At the optB88-vdW//rev-vdW-DF2 level, the reaction Al(CH3)2Cl* → Al(CH3)2* + Cl* on Al-terminated Al3Ta(110) precovered with 8.6 Cl per nm² (1.4 nm² cell) (remark: the same calculation in rev-vdW-DF2 missed its lab check on clean surfaces' barriers; the layer has a lower arrangement that the search missed; the surface itself rearranges; the layer rearranges into a higher form than its reference, and a lower one may exist; may include a further rebuilding of the surface) shows a transition-state energy relative to the gas-phase reactant of 1.55 eV. At the B2GP-PLYP-D3(BJ)//ωB97X-D3(BJ) level, the gas-phase dissociative electron attachment e⁻ + As(NH2)(NHtBu)2 → As(NHtBu)2⁻ + NH2 (remark: not checked against measurements) shows a 0 K thermochemical threshold energy of 2.10 eV.